Simulation summary

r²SCAN run on La2S3 (space group #12), (010) surface, film 12.6 angstroms in thickness finished: calculated smallest direct gap = 2.780 eV [experiment: bulk La2S3 (γ, Th3P4-defect structure, I-43d): optical gap = 2.8 eV]
HSE06 run on Al2B2P3As (space group P3m1), (11-20) surface, 3.5 Å film finished: calculated smallest direct gap = 1.971 eV
HSE06 run on ordered GaAs0.4Sb0.6 (space group #119) finished: calculated smallest direct gap = 0.707 eV
TASK run on Sr2NbN3 (space group #15), (001) surface, film 18.7 angstroms in thickness finished: calculated smallest direct gap = 2.934 eV
HSE06 run on CdSn4Te5 (space group I4/m), (100) surface, 14.8 Å film (remark: doubtful) finished: calculated smallest direct gap = 0.831 eV
HSE06+D3 run on In3GaSe3S (space group #26), 2D slab, 1L finished: calculated smallest direct gap = 2.531 eV
WC run on ScSH (space group #187), (11-20) surface, film 6.9 angstroms in thickness finished: calculated smallest direct gap = 1.564 eV
HSE06 run on Pb4SnSSe4 (space group #12), (010) surface, film 8.5 angstroms in thickness finished: calculated smallest direct gap = 1.547 eV
HSE06 run on AcLaS4, film, in (010) orientation,, roughly 8 angstroms thick, using the ordered phase's crystallographic axes, outermost actinium atoms replaced by yttrium finished: calculated smallest direct gap = 2.315 eV
HSE06 run on AgZnInTe3 (space group #8), (010) surface, film 4.5 angstroms in thickness finished: calculated smallest direct gap = 2.317 eV
HSE06 run on FrNa2AsS4 (space group #121) finished: calculated smallest direct gap = 3.387 eV, harmonic average of the effective mass of holes over crystal directions = 1.397 mₑ
HSE06+D3(BJ) run on HfSn2S4Se2 (space group #12), 2D slab, 3-layer slab finished: calculated smallest direct gap = 1.545 eV, harmonic average of the effective mass of holes over crystal directions = 0.258 mₑ
r2SCAN+D4 run on ordered Mg0.4Zn0.6S (space group #44), (100) surface, film 3.9 angstroms in thickness finished: calculated smallest direct gap = 3.677 eV
r²SCAN run on SnGe5 (space group #11), (001) surface, H-capped slab of thickness 10.1 Å finished: calculated smallest direct gap = 0.250 eV
HSE06 run on MgBe2P2 (space group #164), (11-20) surface, film 10.9 angstroms in thickness finished: calculated smallest direct gap = 1.802 eV
LDA run on HgZn3SSe3 (space group #8), (010) surface, film 8.0 angstroms in thickness finished: calculated smallest direct gap = 1.385 eV